Calculated properties

compound  theory  remark  n-type barrier height [eV]  p-type barrier height [eV]
hafnium nitride (100)/ML zirconium diselenide junction  r²SCAN+rVV10 with HSE06 band edges  this method failed a lab check: a barrier's change between two contacts, against spectra  0.189  0.853